| crystal | space group | system | functional | result | experimental value |
|---|---|---|---|---|---|
| hexagonal Gd2O3 | P-3m1 | - | PBEsol | lattice constant a 3.702 Å; lattice constant c 5.835 Å; density 8.691 g/cm³; mean distance to the nearest neighbour 2.297 Å; shortest distance from Gd to its first shell of neighbours 2.227 Å; longest distance from Gd to its first shell of neighbours 2.580 Å | Gd2O3 (cubic D5_3, Ia-3): density = 7.407 g/cm³ |
| NbMo2ReS8 | P3m1 | - | rev-vdW-DF2 | lattice constant a 3.221 Å; lattice constant c 24.13 Å; density 5.572 g/cm³; mean distance to the nearest neighbour 2.423 Å; shortest distance from Re to its first shell of neighbours 2.391 Å; longest distance from Re to its first shell of neighbours 2.403 Å | - |
| PtTi2ZrSi4 | Pm | +1.5% uniaxial strain along [010] | PBE | lattice constant a 5.268 Å; lattice constant b 3.796 Å; lattice constant c 6.314 Å; density 6.553 g/cm³; mean distance to the nearest neighbour 2.586 Å; shortest distance from Zr to its first shell of neighbours 2.687 Å | - |
| MgZnO2 | Cmmm | +0.8% biaxial strain in the (001) plane | PBE | lattice constant a 7.931 Å; lattice constant b 7.953 Å; lattice constant c 3.276 Å; density 3.911 g/cm³; mean distance to the nearest neighbour 1.973 Å; shortest distance from O to its first shell of neighbours 1.962 Å | - |